Simulation summary

formula, space group, functional, result
PaOs2, P63/mmc, "r2SCAN, from the Fermi surface", average Drude plasma frequency 2.55 eV
Sc2NbN3, P-3m1, DFT (r2SCAN), V/N 11.0 Å^3/atom